First-principles data

Within r²SCAN+rVV10 + spin-orbit coupling, the Au adatom defect in free-standing monolayer WTe2 (2H phase) (remark: such values missed their lab check) is found to have an ε(0/+) − E_v of -0.21 eV, an E_c − ε(0/+) of 1.06 eV, a (+1/0) charge transition level relative to the vacuum level of -4.79 eV, an ε(-/0) − E_v of 0.73 eV, an E_c − ε(-/0) of 0.13 eV and a (0/-1) charge transition level relative to the vacuum level of -3.86 eV.
Within DD-r²SCAN, N replacing O paired with Si replacing Ga (NO–SiGa) in InGaZnO4 (indium gallium zinc oxide) (P2/m) (with its cations ordered, in its lowest form at each charge) (remark: not checked against measurements) is found to have an ε(+/2+) − E_v of 0.90 eV, a d(E_T − E_V)/dp, +2/+1 level of -28 meV/GPa and a linear pressure coefficient of E_CBM − ε(+2/+1) of 51 meV/GPa.
Within r²SCAN+rVV10 on r²SCAN geometries, interstitial Al in amorphous SiOCN containing 11% H (mean over cells' lowest sites) (remark: not checked against measurements; the glass is a bond-switching model) is found to have an ε(+/3+) − E_v of 0.38 eV and an ε(0/+) − E_v of 2.71 eV.
Within r²SCAN with HSE06 band edges, Au replacing Hf (AuHf) in ordered Hf0.5Zr0.5O2 (Cmmm) (remark: spin-orbit coupling matters here, and is left out; less sure for a partly filled d or f shell; a charge may not be stable; the host's gap may be too narrow) is found to have an ε(0/+) − E_v of 1.77 eV, an E_c − ε(0/+) of 3.53 eV, an ε(-/0) − E_v of 1.80 eV and an E_c − ε(-/0) of 3.50 eV.